| crystal | space group | case | method | result |
|---|---|---|---|---|
| Sr₂Sb₂Te | - | film, in (101) orientation,, about 12 Å thick, orientation given in the ordered crystal's axes, with arsenic in place of the outermost antimony | DFT-PBEsol | work function 2.58 eV |
| CaAg2S2 | P-3m1 | (11-20) surface, 8.3 Å film | PET-OMat-S (machine-learned potential) | surface energy 0.53 J/m2 |
| Ni₅Ge(010) surface | No. 65 | slab thickness = 10.4 Å | DFT-PBEsol | surface energy 2.70 J/m2 |
| La₆AlBi | No. 123 | Sn_Al defect, 1-in-4 replacement | DFT-r2SCAN | lattice constant a 5.039 Å; lattice constant c 10.08 Å; mean distance from the doped site to its 12 nearest neighbours 3.557 Å; change in volume per atom 0.371 % |